First-principles data

crystal  space group  system  method  remark  defect formation energy [eV]
AlC<sub>2</sub>NbTi<sub>2</sub>  P3m1, no. 156  neutral niobium-site vacancy (3-fold site), 48-atom cell, chemical potentials of the pure elements  optB88-vdW  doubtful: it includes the strain energy of another functional's geometry  4.63
Al<sub>2</sub>InN<sub>2</sub>P  P3m1, no. 156  neutral phosphorus-site vacancy, 24-atom cell, chemical potentials of the pure elements  DFT (r2SCAN)  -  2.68
cubic AlAs  -  neutral native aluminum interstitial, supercell size: 32 atoms, chemical potential limit: As-rich  PBEsol+D3(BJ)  doubtful: it includes the strain energy of another functional's geometry  4.18
CSi2  P3m1  neutral O interstitial, 24-atom cell, C-rich  MACE-MPA-0 (machine-learned potential)  doubtful: the cells may differ in a second way, such as a distortion that only some of them made, so their differences needn't come from the stated change  -3.19
ordered Zr<sub>0.5</sub>Ti<sub>0.5</sub>H  Pmmm, no. 47  neutral titanium-site vacancy, 32-atom cell, chemical potentials of the pure elements  DFT (PBEsol)  -  2.76
LaNaOSe  R3m, no. 160  neutral copper in an interstitial position, 28-atom cell, chemical potentials of the pure elements  DFT (LDA)  doubtful: it includes the strain energy of another functional's geometry  2.04
N<sub>5</sub>Nb<sub>5</sub>TaZr<sub>2</sub>  Pmm2, no. 25  neutral zirconium-site vacancy (5-fold site), 26-atom cell, chemical potentials of the pure elements  r²SCAN+SOC  doubtful: it includes the strain energy of another functional's geometry  3.09
Al<sub>3</sub>In<sub>3</sub>P<sub>2</sub>Sb<sub>4</sub>  P3m1, no. 156  neutral antisite aluminum on the indium sublattice (site 1 of 3), 36-atom cell, chemical potentials of the pure elements  PBEsol+D3(BJ)  -  -0.21
MgCu2  Fd-3m  neutral Mg-on-Cu antisite, 24-atom cell, Cu-rich  DFT (PBEsol)  -  0.92
La<sub>5</sub>O<sub>9</sub>Y  Cm, no. 8  neutral oxygen-site vacancy (site 4 of 9), 45-atom cell, chemical potentials of the pure elements  DFT (PBEsol)  -  6.50
C<sub>2</sub>TaV  P4/mmm, no. 123  neutral nitrogen in an interstitial position, 32-atom cell, chemical potentials of the pure elements  DFT (PBEsol)  -  3.68
PdPtTe<sub>4</sub>  P2<sub>1</sub>/c, no. 14  neutral antisite tellurium on the platinum sublattice, 24-atom cell, chemical potentials of the pure elements  rev-vdW-DF2  doubtful  2.67
Hf4Al2CN  P-3m1  neutral C vacancy, 32-atom cell, from the pure elements  PET-OMat-S (machine-learned potential)  -  3.15
FeB-type HfSi  -  neutral boron in an interstitial position, supercell size: 32 atoms, chemical potential limit: Hf-rich  DFT (r2SCAN)  -  1.86
Mo<sub>2</sub>TaW  Fm-3m, no. 225  neutral tantalum-site vacancy, 32-atom cell, chemical potentials of the pure elements  MACE-MPA-0 (machine-learned potential)  -  3.81
MoS<sub>2</sub>Te<sub>2</sub>W  P-6m2, no. 187  neutral copper in an interstitial position, 24-atom cell, chemical potentials of the pure elements  DFT (LDA)  doubtful: it includes the strain energy of another functional's geometry  1.28
BiSSbTe<sub>2</sub>  -  neutral antisite antimony on the tellurium sublattice (next to 1 Bi and 2 Sb) in a sheet, 20-atom cell, chemical potentials of the pure elements  SevenNet-0 (machine-learned potential)  -  0.83
ordered ZrS<sub>0.5</sub>Se<sub>1.5</sub>  Cm, no. 8  neutral zirconium-site vacancy (next to 2 S and 4 Se), 36-atom cell, chemical potentials of the pure elements  r²SCAN+D3(BJ)  doubtful: the cell, or its vacuum, may be too small for this result  8.44
zinc-blende CSi  -  neutral hydrogen in an interstitial position, supercell size: 32 atoms, chemical potential limit: C-rich  DFT (PBE)  -  2.69
B<sub>3</sub>GaIn<sub>2</sub>N<sub>3</sub>P<sub>3</sub>  P31m, no. 157  neutral native boron interstitial, 36-atom cell, chemical potentials of the pure elements  MACE-MPA-0 (machine-learned potential)  -  1.29
B2 RuAl  Pm-3m  neutral Al vacancy, 32-atom cell, Al-rich  r²SCAN+SOC  -  4.66
AlBaCdSi<sub>2</sub>  P3m1, no. 156  neutral cadmium-site vacancy, 30-atom cell, chemical potentials of the pure elements  DFT (PBE)  -  0.18
CGeSi<sub>2</sub>  P3m1, no. 156  neutral antisite germanium on the carbon sublattice (site 2 of 2), 32-atom cell, chemical potentials of the pure elements  PET-OMAD-S (machine-learned potential)  -  0.58
Al<sub>2</sub>As<sub>3</sub>Ga<sub>3</sub>P<sub>2</sub>  Cm, no. 8  neutral arsenic-site vacancy (next to 4 Ga), 30-atom cell, chemical potentials of the pure elements  PET-OMat-S (machine-learned potential)  -  2.86